First-principles data

| Crystal | Space group | Theory | Formation energy [eV atom⁻¹] |
|---|---|---|---|
| Ge2PtS2Te2 | C2/m | rVV10 | -0.30 |